DFT results

At the r2SCAN meta-GGA level, TaTc in Pm-3m shows a formation energy of -0.58 eV atom⁻¹.
At the HSE06 hybrid DFT level, Rb2PdF5 in P4/mmm shows a computed E_g^dir of 2.98 eV.
At the r²SCAN+rVV10 level, the (010) facet of BN (boron nitride) in Fmm2, no. 42 shows a valence band maximum below the vacuum level of 5.91 eV.
According to r2SCAN meta-GGA, the Sc4SbS2(131) surface in Cmcm, no. 63 has an E_surf of 0.98 J/m2.
At the r²SCAN+rVV10 level, a neutral vacant S site in Hf4TlS8 in R-3m, no. 166 shows a change in net magnetic moment per vacancy of 0.00 μB.
At the r²SCAN+rVV10 level, Cd5TeS4 in I-4, no. 82 shows a calculated density of 5.09 g/cm³, a decomposition energy (negative if stable) of 16 meV per atom and an E_coh of 2.86 eV atom⁻¹.
At the r²SCAN+rVV10 level, tetragonal double perovskite GaSr2SbO6 shows a formation energy of -2.55 eV atom⁻¹.
At the r2SCAN meta-GGA level, TaCu6O8 in I422, no. 97 shows a calculated density of 6.02 g/cm³, a decomposition energy (negative if stable) of 124 meV per atom, an E_coh of 4.77 eV atom⁻¹ and a DOS at the Fermi level of 0.31 per eV per atom.
At the RPBE level, the In2Mg7(11-3) surface in C2/m, no. 12 (remark: on (11−3), O next to Mg, H to In) shows a RPBE energy barrier for dissociative chemisorption of H2O(g) of 0.35 eV, a dissociation barrier of adsorbed H2O (RPBE) of 0.65 eV and a RPBE energy of the H2O dissociation transition state relative to the gas-phase molecule and clean surface of 0.35 eV.
At the G0W0@r²SCAN level, SnS3 in P2_1/m, no. 11 shows a computed E_g (G0W0) of 1.07 eV.
At the r²SCAN+rVV10 level, Pb15SrSe16 in Im-3m, no. 229 shows a calculated density of 7.96 g/cm³, a decomposition energy (negative if stable) of 3 meV per atom and an E_coh of 3.64 eV atom⁻¹.
According to r2SCAN meta-GGA, SnZnAsP in I2_12_12_1, no. 24 has a bulk modulus of 68 GPa.